{"compound": "anatase TiO2 with 1 Gd for Ti and 1 interstitial H in 16 formula units", "system": "lowest arrangement found, stress-free, space group Pm", "method": "r2SCAN+rVV10", "remark": "not checked against measurements", "Gd effective coordination number": 5.9, "Δr_max(Gd) from the ideal site [Å]": 0.01, "Δr_max(O) from the ideal site [Å]": 0.61, "average H bond length [Å]": 0.971, "shortest H bond length [Å]": 0.971, "H effective coordination number": 1}